First-principles data

Ca3Pd2In3Ge (space group P-62m) / r2SCAN / wavelength (dip in reflectance): 610 nm / reflectance (dip in reflectance): 53 %
TiPtAuAl (space group F-43m, No. 216) / r2SCAN / wavelength (dip in reflectance): 460 nm / reflectance (dip in reflectance): 39 %
Fr2TlAuCl6 (space group Fm-3m, No. 225) / r²SCAN+rVV10 / wavelength (dip in reflectance): 470 nm / reflectance (dip in reflectance): 2 %
Sr3Mg4Pt4 (space group Immm, No. 71) / r2SCAN / wavelength (dip in reflectance): 470 nm / reflectance (dip in reflectance): 44 %
Sc5Ni4Al (space group P4/mmm, No. 123) / r2SCAN / wavelength (dip in reflectance): 520 nm / reflectance (dip in reflectance): 39 %
Nb4Mo3Ir (space group Pmmm, No. 47) / r2SCAN / wavelength (dip in reflectance): 420 nm / reflectance (dip in reflectance): 54 %
BaMn2Al9 (space group P6/mmm, No. 191) / r2SCAN / wavelength (dip in reflectance): 410 nm / reflectance (dip in reflectance): 51 %
CuHfSnS3 (space group Pmma, No. 51) / r²SCAN+rVV10 / wavelength (dip in reflectance): 610 nm / reflectance (dip in reflectance): 30 %
AgAl4 (space group Immm, No. 71) / r2SCAN / wavelength (dip in reflectance): 610 nm / reflectance (dip in reflectance): 79 %
Ba2AuAt (space group R-3m, No. 166) / r²SCAN+rVV10 / wavelength (dip in reflectance): 450 nm / reflectance (dip in reflectance): 8 %
Sr2ZrRh4Sb3 (space group P-4m2) / r2SCAN / wavelength (dip in reflectance): 550 nm / reflectance (dip in reflectance): 41 %
RuCuAl2 (space group P4/mmm, No. 123) / r2SCAN / wavelength (dip in reflectance): 410 nm / reflectance (dip in reflectance): 36 %